{"formula": "β-Si3N4(0001) with 6.0 NH2 and 6.0 NH per nm²", "case": "reaction Hf-N-H* + TiCl4 → Hf-N-TiCl3* + HCl (next cycle's ligand exchange; following N-H* + HfCl4 → N-HfCl3* + HCl and then N-HfCl3* + NH3 → N-HfCl2(NH2)* + HCl and then N-HfCl2(NH2)* + NH3 → N-HfCl(NH2)2* + HCl and then N-HfCl(NH2)2* + NH3 → N-Hf(NH2)3* + HCl; the grafted Hf is bonded to one N and two NH2 of the surface), 1.50 nm² cell", "xc": "r²SCAN+rVV10", "zero-point correction to the adsorption energy before reaction [eV]": 0.06, "zero-point correction to the reaction energy (from the separated reactants to the separated products) [eV]": -0.16}